Computed values

[r²SCAN+rVV10//rev-vdW-DF2] H-transfer step from adsorbed C2H2 to the Ir(111) surface, C2H2* → CHC* + H* (remark: the same calculation in rev-vdW-DF2 missed its lab check): transition-state energy relative to the adsorbed reactant = 1.27 eV, TS energy vs. gas-phase reactant = -2.11 eV
[optB88-vdW//rev-vdW-DF2] Cl-transfer step from adsorbed Al(CH3)Cl2 to the Mo(111) surface, Al(CH3)Cl2* → Al(CH3)Cl* + Cl* (remark: the same calculation in rev-vdW-DF2 missed its lab check): transition-state energy relative to the adsorbed reactant = 0.28 eV, TS energy vs. gas-phase reactant = -3.15 eV
[rev-vdW-DF2] CH3CCHC(CH3)O(ads) → CH3CCH(ads) + CH3CO(ads) on CoSi2(111) with Si termination (remark: this method missed its lab check): transition-state energy relative to the adsorbed reactant = 0.52 eV
[RPBE//rev-vdW-DF2] the reaction CCCC* → CCC* + C* on Si-terminated PtSi(011) (axes b < a < c) (remark: the surface itself rearranges): transition-state energy relative to the adsorbed reactant = 3.08 eV
[RPBE//rev-vdW-DF2] O-transfer step from adsorbed CCCHCO to the Cu(111) surface, CCCHCO* → CCHCC* + O*: transition-state energy relative to the adsorbed reactant = 2.02 eV
[r²SCAN+rVV10//rev-vdW-DF2] Ta(NH2)Br2(ads) → Ta(NH)Br2(ads) + H(ads) on ε-TaN(10-11) (N termination) (remark: the same calculation in rev-vdW-DF2 missed its lab check): transition-state energy relative to the adsorbed reactant = 0.94 eV
[rev-vdW-DF2] SiC* → C* + Si* on Rh(111) (remark: this method missed its lab check): transition-state energy relative to the adsorbed reactant = 0.20 eV
[rev-vdW-DF2] surface reaction CH3CC_ads → CH2CC_ads + H_ads on NiSi(111), Ni/Si termination (remark: this method missed its lab check): transition-state energy relative to the adsorbed reactant = 0.71 eV
[rev-vdW-DF2] the reaction SiH2F* → SiHF* + H* on Co/Si-terminated CoSi(100) (remark: this method missed its lab check): transition-state energy relative to the adsorbed reactant = 0.29 eV
[rev-vdW-DF2] O-transfer step from adsorbed N2O to the Co(0001) surface, N2O* → N2* + O* (remark: this method missed its lab check): transition-state energy relative to the adsorbed reactant = 0.04 eV, TS energy vs. gas-phase reactant = -0.78 eV
[optB88-vdW//rev-vdW-DF2] surface dissociation AlH(N(CH3)2)* → AlH* + N(CH3)2* on CoAl(110) with Al/Co termination (remark: the same calculation in rev-vdW-DF2 missed its lab check): transition-state energy relative to the adsorbed reactant = 1.21 eV
[optB88-vdW//rev-vdW-DF2] reaction Ta(N(CH3)2)5* → Ta(CH3NCH2)(N(CH3)2)4* + H* on Al-terminated Al3Ta(110) (remark: the same calculation in rev-vdW-DF2 missed its lab check; the barrier may be too low, as DFT didn't follow the whole path): transition-state energy relative to the adsorbed reactant = 1.11 eV, TS energy vs. gas-phase reactant = 0.05 eV
[optB88-vdW//rev-vdW-DF2] CH2CH(ads) → CH2(ads) + CH(ads) on mixed-terminated (N/Ti) TiN(100) (remark: the same calculation in rev-vdW-DF2 missed its lab check): transition-state energy relative to the adsorbed reactant = 2.26 eV
[rev-vdW-DF2] splitting of chemisorbed CHCHC into adsorbed C2H2 and adsorbed C on C54-TiSi2(111) terminated by Si (remark: this method missed its lab check; the saddle has no imaginary mode on a rigid slab): transition-state energy relative to the adsorbed reactant = 1.21 eV
[rev-vdW-DF2] Si3H8* dissociation to SiH3SiH2SiH2* + H* over Si-terminated TiSi(210) (lattice constants b < c < a) (remark: this method missed its lab check; an adsorbate has partly split; it probably has a faster way to split): transition-state energy relative to the adsorbed reactant = 0.13 eV
[optB88-vdW//rev-vdW-DF2] *SiHCH3 → *CH3 + *SiH on the Si-terminated (112) facet of tetragonal-phase MoSi2 (remark: the same calculation in rev-vdW-DF2 missed its lab check): transition-state energy relative to the adsorbed reactant = 1.16 eV
[RPBE//rev-vdW-DF2] the reaction Al(CH3CH(CH2)CH3)(N(CH3)2)* → Al(CH3CH(CH2)CH3)* + N(CH3)2* on Al-terminated Al3Ti(110): transition-state energy relative to the adsorbed reactant = 0.80 eV
[optB88-vdW//rev-vdW-DF2] dissociation of Ta(cyclo[CCHCHCHCH])* into Ta* and cyclo[CCHCHCHCH]* on the Si-terminated TaSi2(10-12) surface (remark: the same calculation in rev-vdW-DF2 missed its lab check): transition-state energy relative to the adsorbed reactant = 2.98 eV
[optB88-vdW//rev-vdW-DF2] elementary step SiH3OCH(CH2N(CH3)2)(CH3)* → SiH3* + dmap* over Ni-terminated δ-Ni2Si(100) in the b < a < c setting, dmap: 1-dimethylamino-2-propoxide (remark: the same calculation in rev-vdW-DF2 missed its lab check; it probably has a faster way to split): transition-state energy relative to the adsorbed reactant = 1.60 eV, TS energy vs. gas-phase reactant = -1.43 eV
[r²SCAN+rVV10//rev-vdW-DF2] RuF* → Ru* + F* on Si-precovered Ru(0001) (15.7 Si/nm²), simulation cell of 1.02 nm² in the surface plane (remark: the same calculation in rev-vdW-DF2 missed its lab check on clean surfaces' barriers; the barrier may be too high, as the path starts above the reactants' lowest state; the saddle has no imaginary mode on a rigid slab; the layer is metastable; an earlier saddle may be higher): transition-state energy relative to the adsorbed reactant = 0.52 eV, E_TS − E(separately adsorbed products) = 0.76 eV, difference in gas-referenced transition-state energy between the covered and clean surfaces (covered − clean) = -1.85 eV
[rev-vdW-DF2] the reaction CH3O* → CH3* + O* on Si-terminated NiSi2(111) (remark: this method missed its lab check): transition-state energy relative to the adsorbed reactant = 2.29 eV
[optB88-vdW//rev-vdW-DF2] surface reaction H2O* → OH* + H* on the Si-terminated IrSi(011) surface (axes b < a < c) (remark: the same calculation in rev-vdW-DF2 missed its lab check): transition-state energy relative to the adsorbed reactant = 0.25 eV, TS energy vs. gas-phase reactant = -0.43 eV
[RPBE//rev-vdW-DF2] CH3C(C)NC* → CH3CC* + CN* on Ni(111): transition-state energy relative to the adsorbed reactant = 1.26 eV
[rev-vdW-DF2] the reaction cyclo[CH(SiCl2)CHCHCHCH]* → cyclo[CH(SiCl)CHCHCHCH]* + Cl* on Si-terminated Mo3Si(110) (remark: this method missed its lab check): transition-state energy relative to the adsorbed reactant = 0.49 eV